Calculated properties

HSE06+D3(BJ) run on Sc2GeAt2 (space group No. 166), (0001) biaxial strain, ε = -2% (remark: doubtful) finished: theoretical band gap = 0.26 eV